DFT results

[r2SCAN meta-GGA] CaMg2Ru (Cmcm): CIE L* = 81, CIE a* = -1, b* = -1, C* = 1
[r2SCAN meta-GGA] Sc4CoCu2 (Cmmm): principal EFG component Vzz at the Co site = 0.87 ×10²¹ V/m², electric field gradient asymmetry η at the cobalt nucleus = 0.24, absolute value of eQV_zz/h at the cobalt nucleus = 8.84 MHz, position of the highest-frequency peak in the cobalt NQR spectrum = 1.88 MHz, principal EFG component Vzz at the Cu site = 1.73 ×10²¹ V/m², electric field gradient asymmetry η at the copper nucleus = 0.39
[r2SCAN+rVV10] Ba3PI2 (C2/m): principal EFG component Vzz at the P site = 0.47 ×10²¹ V/m², electric field gradient asymmetry η at the phosphorus nucleus = 0.15
[r2SCAN+U] Na4FePtO6 (C2): shortest Pt–O bond length = 2.02 Å, shortest Fe–O bond length = 2.04 Å, shortest Na–O bond length = 2.25 Å
[r2SCAN meta-GGA] HgZnF5 (C2/c): reflectivity at 450 nm = 24 %, reflectivity at 550 nm = 27 %, reflectivity at 633 nm = 25 %, reflectivity at 650 nm = 25 %
[r2SCAN meta-GGA] V4CH3 (R-3m): ħω_p = 3.18 eV, rms band velocity at the Fermi level = 2.32 ×10⁵ m/s, ρ0λ product = 12.1 ×10⁻¹⁶ Ω m², lowest free-carrier plasma energy = 2.54 eV, maximum plasma energy ħω_p = 3.45 eV, resistivity–mean free path product along the best axis = 10.4 ×10⁻¹⁶ Ω m²
[r2SCAN meta-GGA] Hf2CoIr (Fm-3m) (remark: metallic, and in good metals electrons carry most of the heat): bulk modulus divided by modulus of rigidity = 2.54, vl = 4.33 km/s, vt = 2.20 km/s, average sound speed v_avg = 2.46 km/s, TD = 286 K, κ_min = 0.74 W/(m·K)
[r2SCAN+rVV10] C16H26Cl2CoN2O2 (P-1): carbon 2p occupation number per atom = 2.9, normalized first moment of the occupied C 2p projected density of states about the VBM = -5.32 eV, oxygen 2p occupation number per atom = 4.8, normalized first moment of the occupied O 2p projected density of states about the VBM = -5.51 eV, chlorine 3p occupation number per atom = 5.7, normalized first moment of the occupied Cl 3p projected density of states about the VBM = -2.51 eV